- monoclinic IGZO (InGaZnO4) (P2/m), defect pair of Si replacing Ga and an O self-interstitial, Ga and Zn ordered in rows, charge +1, on the O site with 1 Ga at 1.94 Å and 3 In at 2.21 to 2.23 Å, atom: O with 1 O at 1.44 Å, 1 Si at 1.76 Å and 1 In at 2.26 Å, part of the defect: r²SCAN ΔSCF (remark: such values missed their lab check) O 1s BE shift referenced to the mean over O sites in the pristine host 2.55 eV, initial-state contribution to the O 1s core-level shift relative to the average over O sites in the perfect crystal 2.02 eV, screening contribution to the O 1s binding-energy shift vs. the oxygen site average in the pristine crystal 0.53 eV
- bixbyite indium oxide (Ia-3), Hg replacing In, charge -1, on the In site with 6 O at 2.13 to 2.23 Å, atom: O with 3 In at 2.09 to 2.17 Å and 1 Hg at 2.41 Å, 2.4 Å from the defect: HSE06 ΔSCF on r²SCAN geometries (remark: such values missed their lab check) ΔBE(O 1s) vs. defect-free bulk -0.71 eV
- α-quartz silica (P3221), defect pair of Al replacing Si and H at an interstitial site, charge 0, atom: O with 1 Si at 1.59 Å and 1 Al at 1.69 Å, 1.7 Å from the defect: HSE06 ΔSCF on r²SCAN geometries (remark: such values missed their lab check) ΔBE(O 1s) vs. defect-free bulk -1.16 eV
- hexagonal lanthanum oxide (P-3m1), Zn replacing La, charge -1, atom: O with 1 Zn at 2.14 Å and 4 La at 2.32 to 3.22 Å, 2.1 Å from the defect: HSE06 ΔSCF on r²SCAN geometries (remark: such values missed their lab check) O 1s core-level shift relative to the same site in the perfect crystal 0.00 eV, O 1s BE shift referenced to the mean over O sites in the pristine host 0.14 eV
- metal-insulator-metal stack (monoclinic HfO2(001), Ti3AlC(001) electrodes), O atom (bonded to 1 Al at 1.90 Å, 2 Hf at 2.05 to 2.17 Å and 1 Ti at 2.33 Å; 1.6 Å into the monoclinic HfO2(001) from the electrode's outer plane) in a stack: r²SCAN ΔSCF (remark: atoms' shifts narrowly missed their lab check; one small model of the interface; the stack's own moments are left out; the shift's zero is unsure by a few tenths of an eV) O 1s binding energy shift relative to the average in monoclinic HfO2(001) at 3 to 5.5 Å from the metal -0.16 eV
- Si(100)-(2×1), with one H on each dimer atom, O atom (in O2S; bonded to S) of reacted SO2 (inserted into a surface Si-Si bond), coverage 0.85 per nm²: PBEsol ΔSCF on r²SCAN+rVV10 geometries (remark: not checked against measurements; other products may be lower) O 1s XPS chemical shift referenced to the O atom bonded to S in the free SO2 molecule -4.59 eV
- heterostructure of SiO2 on 4H-SiC with (11-20) substrate orientation, O atom (bonded to 2 Si at 1.63 to 1.64 Å with an angle of 138°; 2.7 Å from the defect's centre; 3.7 Å into the amorphous SiO2 from the interface) at interstitial C (charge 0; 4.7 Å into the amorphous SiO2 from the interface) in a stack: r²SCAN ΔSCF on HSE06 geometries (remark: atoms' shifts narrowly missed their lab check; one small model of the interface) ΔEB(O 1s) relative to the same atom in the defect-free system -0.14 eV
- clean (-111) face of ZrO2 in the monoclinic phase, O atom (bonded to Mo) of intact adsorbed MoO2Cl2, at a coverage of 0.75/nm²: PBEsol ΔSCF on r²SCAN+rVV10 geometries (remark: not checked against measurements; at best metastable, as a reacted form is lower) O 1s XPS chemical shift referenced to the O atom bonded to Mo in the free MoO2Cl2 molecule -2.50 eV